Computed values

Pd3Ni3Cd2 [Pmmm] by PBEsol => K0 167 GPa
C₁₄H₄F₆N₄ [P-1] by rVV10 => K0 15 GPa
Fe₂CuAlC [P4/mmm] by r²SCAN (remark: doubtful) => K0 178 GPa
Al₅P₄As [R-3m] by PET-OMAD-S (machine-learned potential) => K0 101 GPa
Co₄Pd₃Ir [Immm] by MACE-MPA-0 (machine-learned potential) => K0 198 GPa
Ga₄As₃Sb [P-43m] by LDA => K0 69 GPa
Sr₂RhZn [R3m] by SevenNet-l3i5 (machine-learned potential) => K0 17 GPa
ZrPd₂O₆ [P-31m] by LDA => K0 230 GPa
Ni2CuAl [P4/mmm] by HISS => K0 181 GPa
Ga₅P₃Se₃ [Pmm2] by PET-MAD-S 1.6 (machine-learned potential) => K0 55 GPa
MgTlAlTe4 [I-4] by r²SCAN => K0 26 GPa
LaAuCu₄ [F-43m] by MACE-MPA-0 (machine-learned potential) => K0 92 GPa
Si₅Ge₃Sn₂ [Cm] by SevenNet-0 (machine-learned potential) => K0 58 GPa
LiFeN [Pmn2₁] by SevenNet-0 (machine-learned potential) => K0 111 GPa
V₃WGe₈ [Immm] by PET-OMat-S (machine-learned potential) => K0 140 GPa
La3RhSe2 [I4/mmm] by PET-OMat-S (machine-learned potential) => K0 64 GPa
In3Ga2As3Sb2 [Imm2] by MACE-MPA-0 (machine-learned potential) => K0 48 GPa
RuAl2B2 [P4/mbm] by r²SCAN => K0 221 GPa
Sc₈Sn₄TeSe₃ [R-3m] by r²SCAN => K0 67 GPa
CoPdSi [P4/nmm] by MACE-MPA-0 (machine-learned potential) => K0 164 GPa
Y4FeZn3 [P4/mmm] by PBEsol => K0 66 GPa
Na3Ag3Zn2NiO6 [P31m] by PET-OMat-S (machine-learned potential) => K0 59 GPa
CrMnCo₄Al₂ [R-3m] by PET-OMat-S (machine-learned potential) => K0 188 GPa
Fe₇Ni₂ [P-3m1] by PBEsol => K0 195 GPa